Calculated properties

Q: What does HSE06 give for the (11$\bar{2}$0) ScHfN surface in P3m1 (8.0 Å film)?
A: The work function is 3.3 eV.